Task: estimate the r²SCAN result for Fe15ZnAl4 (space group P4/mmm).
Answer: formation energy -0.14 eV per atom

Task: estimate the r2SCAN+rVV10 result for Ag2Cl3 (space group C2/c).
Answer: formation energy -0.63 eV per atom

Q: What does r²SCAN give for La2Cu2Ge (space group C2/m)?
A: The formation energy is -0.45 eV per atom.

Task: estimate the r²SCAN result for Sr2Cu4Zn5 (space group C2/m).
Answer: formation energy -0.11 eV per atom

Task: estimate the r²SCAN result for SmCo12B6 (space group R-3m).
Answer: formation energy -0.25 eV per atom

Task: estimate the r²SCAN result for FrTl(SO4)2 (space group R-3).
Answer: formation energy -1.51 eV per atom

Q: What does r²SCAN give for CeP2 (space group Cc)?
A: The formation energy is -1.21 eV per atom.

Q: What does r²SCAN give for LiRa2ReO6 (space group Fm-3m)?
A: The formation energy is -2.52 eV per atom.

Q: What does r²SCAN give for Cu2AuSi (space group Pmm2)?
A: The formation energy is 0.04 eV per atom.

Task: estimate the r²SCAN result for Sr3B2N4 (space group P2_12_12_1).
Answer: formation energy -1.29 eV per atom

Q: What does r2SCAN+rVV10 give for C4H6CuN6S2 (space group P2_1/c)?
A: The formation energy is 0.01 eV per atom.

Q: What does r²SCAN give for PbTiF6 (space group R-3m)?
A: The formation energy is -3.28 eV per atom.

Task: estimate the r²SCAN result for MnPt3Zn (space group C2/c).
Answer: formation energy -0.54 eV per atom

Task: estimate the r²SCAN result for LiCm5S8 (space group I-4).
Answer: formation energy -2.17 eV per atom

Q: What does r2SCAN+rVV10 give for La2Sc2CBi2 (space group I4/mmm)?
A: The formation energy is -1.00 eV per atom.

Task: estimate the r2SCAN+rVV10 result for Cs3PuCl7 (space group Cm).
Answer: formation energy -2.29 eV per atom